DFT results

At the DFT (r2SCAN) level, Au3Sm10As8O10 (I4/m, no. 87) shows a bulk modulus B0 of 93 GPa.